{"formula": "TlGaSe2", "sg": "I4/mcm", "xc": "r2SCAN+rVV10", "gap slope with pressure [meV/GPa]": -76.5, "calculated gap slope with log volume [eV]": 2.62, "calculated least direct gap slope with log volume [eV]": 2.62, "hydrostatic bulk modulus [GPa]": 34.3}
{"formula": "TaNbO4", "sg": "I41md", "xc": "DFT-r2SCAN", "gap slope with pressure [meV/GPa]": -5.4, "calculated gap slope with log volume [eV]": 1.46, "calculated least direct gap slope with log volume [eV]": 0.99, "hydrostatic bulk modulus [GPa]": 268}